Computed values

When Mg2Si2P3As (space group C2) is calculated with r2SCAN, the calculated min. direct gap is 1.575 eV.
We ran rSCAN on O4SbV (space group I4_1/amd) (remark: doubtful) and found that its average electron effective mass is 0.83 m_e.